DFT results

tantalum monophosphide (space group I41md), unsupported (001) film with a thickness of 0.57 nm, made, thickness: 4 atomic layers, termination: asymmetric (Ta on top), adsorbate: N (ordered, top side only), coverage: 9 atoms/nm²; RPBE on rescaled r2SCAN geometries (remark: not checked against measurements); nitrogen adsorption energy ΔE_ads per adatom (referenced to ½ N2, negative if favorable, without zero-point correction): -0.82 eV
TaN (space group P-6m2), free-standing 1.3 nm thick (0001) film, 9 atomic layers, both faces Ta-terminated, with 6.7 N atoms/nm² adsorbed in an ordered layer on the top face; DFT-r2SCAN (remark: not checked against measurements; for the clean film: magnetic here, unlike the bulk, perhaps spuriously; for the clean film: not relaxed again in its lowest spin state); nitrogen adsorption energy ΔE_ads per adatom (referenced to ½ N2, negative if favorable, without zero-point correction): -2.58 eV
columbium (space group Im-3m), unsupported (110) film with a thickness of 0.7 nm, made, thickness: 3 atomic layers, adsorbate: N (ordered, top side only), coverage: 6.4 atoms/nm²; DFT-r2SCAN (remark: not checked against measurements); nitrogen adsorption energy ΔE_ads per adatom (referenced to ½ N2, negative if favorable, without zero-point correction): -2.07 eV